Q: What does r2SCAN meta-GGA give for Ag5Au2Zn4 (C2/m)?
A: The occupation n_4d per Ag atom is 9.9, the Ag 4d-band center vs. EF (occupied states) is -5.15 eV, the occupation n_5d per Au atom is 9.8, the Au 5d-band center vs. EF (occupied states) is -4.84 eV, the occupation n_3d per Zn atom is 10 and the Zn 3d-band center vs. EF (occupied states) is -7.79 eV.

Q: What does r2SCAN meta-GGA give for SmCuTeS (Pbca)?
A: The single-crystal elastic constant C11 is 97.7 GPa, the single-crystal elastic constant C12 is 53.1 GPa, the single-crystal elastic constant C13 is 54.3 GPa, the single-crystal elastic constant C22 is 104 GPa, the single-crystal elastic constant C23 is 45.0 GPa and the single-crystal elastic constant C33 is 139 GPa.

Q: What does r2SCAN meta-GGA give for Li2AlH5 (Cmcm)?
A: The occupation n_3p per Al atom is 2.0, the occupied Al 3p band center relative to the valence band maximum is -3.32 eV, the occupation n_1s per H atom is 1.4 and the occupied H 1s band center relative to the valence band maximum is -2.69 eV.

Task: estimate the r2SCAN meta-GGA result for La7PdPt4 (Cm).
Answer: bulk modulus 56 GPa